Computed values

CrB-type MnB (100) surface, d_slab = 5.8 Å / GGA-PBEsol / E_vac − EF 4.5 eV
NbWMo3 (100) surface [I4mm, tetragonal], d_slab = 11.1 Å / r²SCAN / E_vac − EF 3.9 eV
AuCu4 (110) surface [I4/m, tetragonal], d_slab = 12.4 Å / GGA-PBEsol / E_vac − EF 4.4 eV
Mg5Bi, film, in (10-10) orientation,, film thickness ca. 8 Å, Miller–Bravais indices {11-20} in the hexagonal parent, Al substitution at the outermost Mg positions / r²SCAN / E_vac − EF 3.7 eV
TiAl2 (010) surface [Pmmn, orthorhombic], d_slab = 7.5 Å / GGA-PBEsol / E_vac − EF 4.1 eV
Y3Pt2Ni (110) surface [P4/mmm, tetragonal], d_slab = 12.1 Å / r²SCAN / E_vac − EF 3.3 eV
Sc3PdAg2 (101) surface [P4/mmm, tetragonal], d_slab = 9.5 Å / HISS / E_vac − EF 3.4 eV
NbVRu2 (110) surface [P4/mmm, tetragonal], d_slab = 6.2 Å / LDA / E_vac − EF 4.6 eV
SrRuRhSi2 (100) surface [I-4m2, tetragonal], d_slab = 6.2 Å / r²SCAN / E_vac − EF 3.9 eV
La2RhSe (11-20) surface [R-3m, rhombohedral], d_slab = 4.1 Å / r²SCAN / E_vac − EF 2.9 eV
Pt5Zn4Ga (110) surface [P4/mmm, tetragonal], d_slab = 8.0 Å / GGA-PBEsol / E_vac − EF 4.8 eV
Mg3WRh4 [I4/mmm], (100) surface, 10.9 Å film / SOGGA / E_vac − EF 4.4 eV
YB (100) surface [Cmcm, orthorhombic], d_slab = 8.8 Å / r2SCAN+D3(BJ) / E_vac − EF 3.8 eV
Hf3NiGe2 [Pnma], (100) surface, 5.3 Å film / GGA-PBEsol / E_vac − EF 4.3 eV
YSc2Pd4Zn (11-20) surface [R-3m, rhombohedral], d_slab = 11.4 Å / HSE / E_vac − EF 3.6 eV
MoRh (110) surface [P4/mmm, tetragonal], d_slab = 5.8 Å / HSE / E_vac − EF 4.4 eV
FeGaGe (010) surface [Fddd, orthorhombic], d_slab = 8.5 Å / HSE / E_vac − EF 4.0 eV
ScSbSe (110) surface [P4/nmm, tetragonal], d_slab = 8.0 Å / LDA / E_vac − EF 4.1 eV
C49 TiSi2 (110) surface [Cmcm, orthorhombic], d_slab = 6.8 Å / GGA-PBEsol / E_vac − EF 3.4 eV [experiment: TiSi2 (Fddd): work function 4 eV (approximate mid-value of reported values)]
FeRhSe2 [P-4m2, tetragonal], 2D form, 3 monolayers / r2SCAN+D3(BJ) / E_vac − EF 4.2 eV
UMoC2 (001) surface [Pnma, orthorhombic], d_slab = 11.0 Å / r2SCAN+D3(BJ)-ATM / E_vac − EF 4.8 eV
PdIn2 (010) surface [Fddd, orthorhombic], d_slab = 9.8 Å / WC / E_vac − EF 4.0 eV
ThNiAl (10-10) surface [P-62m, hexagonal], d_slab = 12.0 Å / HISS+SOC / E_vac − EF 3.0 eV
Mg2Zn3Al2, film, in (010) orientation,, ~10 Å thick, indexed on the ordered crystal's axes, outermost Mg replaced by Hg / HISS / E_vac − EF 4.5 eV
SrAgZn2In [Imm2], (010) surface, 8.7 Å film / GGA-PBEsol / E_vac − EF 3.4 eV
Ca2NiCuSn4 (010) surface [Amm2, orthorhombic], d_slab = 6.5 Å / r2SCAN+rVV10 / E_vac − EF 3.9 eV
Nb11W (001) surface [Immm, orthorhombic], d_slab = 9.8 Å / GGA-PBEsol / E_vac − EF 3.7 eV
Nb2BAs (11-20) surface [P6_3/mmc, hexagonal], d_slab = 6.7 Å / GGA-PBEsol / E_vac − EF 4.2 eV
ZrNiSi (100) surface [Imm2, orthorhombic], d_slab = 9.8 Å / LDA / E_vac − EF 4.5 eV
EuCdSn [P63mc], (10-10) surface, 12.7 Å film / HISS / E_vac − EF 4.6 eV
PdAu4Ag3 (100) surface [I4/mmm, tetragonal], d_slab = 8.1 Å / HSE12s / E_vac − EF 4.6 eV
Sc5BiSe4 (010) surface [Immm, orthorhombic], d_slab = 8.3 Å / HSEsol / E_vac − EF 3.1 eV